First-principles data

Within HISS, a Ga dangling bond back-bonded to three N atoms near the SiO₂/GaN(11̄00) interface (0.7 Å into the GaN from interface 2) (remark: one site in one model; the same calculation in HSE06 failed its lab check on Si and SiC) is found to have an energy of the +1/0 transition level relative to the valence-band edge of GaN of 3.33 eV.
Within DFT (r2SCAN), a Ga vacancy near the interface of Al2O3 on GaN(0001) (3.4 Å into the GaN from interface 1, the Ga face, (0001), of GaN against Al2O3, at a site bonded to 4 N) (remark: one site in one model; a metastable level in HSE06; the defect moves or rebonds away from this site; includes a wider rearrangement of the stack; the same calculation in HSE06 missed its lab check) is found to have an energy of the +1/0 transition level relative to the valence-band edge of GaN of 0.33 eV.
an N vacancy near the interface of Si₃N₄ on the polar faces of GaN (5.3 Å into the amorphous Si3N4 from interface 2, the N face, (000-1), of GaN against Si3N4, at a site bonded to 3 Si) was studied in DFT (r2SCAN) (remark: one site in one model; the glass itself may hold the carrier; the same calculation in HSE06 missed its lab check), where its energy of the 0/-1 transition level relative to the valence-band edge of GaN equals 2.10 eV.
Within TASK, an H interstitial near the interface of pseudomorphic Al₀.₂₅Ga₀.₇₅N with GaN(0001) (5.2 Å into the Al0.25Ga0.75N from interface 2, the N face, (000-1), of GaN against Al0.25Ga0.75N, bonded to 1 Ga + 1 N at charge +1, bonded to 3 Ga at charge -1) (remark: one site in one model; the same calculation in HSE06 missed its lab check) is found to have an energy of the +1/-1 transition level relative to the valence-band edge of GaN of 2.32 eV.